Computed values

* Ga4AlN4As (R3m): HSE cell volume per atom 13.1 Å^3/atom
* Cu5In (P-62m): AM05 density of states N(E) averaged over approximately E_F ± 0.2 eV 0.292 states/eV per atom
* ZrPt7 (Fm-3m): GGA-PBEsol frequency of the lowest Γ-point optical mode (negative values denote imaginary frequencies) 79.64 cm-1, λ 0.321, average distance an electron travels between collisions at 300 K 6.133 nm
* Cs2KRbAu4Se4 (Imm2): PET-MAD-S 1.6 (machine-learned potential) cell volume per atom 34.4 Å^3/atom